| Compound | Space group | Method | D(E_F) [per eV per atom] |
|---|---|---|---|
| LaZrCu | Cmcm, #63 | DFT-r2SCAN | 0.87 |